Calculated properties

At the HSE level, the beta-Cu4Ti(001) surface (t_film = 19.2 Å) shows a work function of 4.7 eV.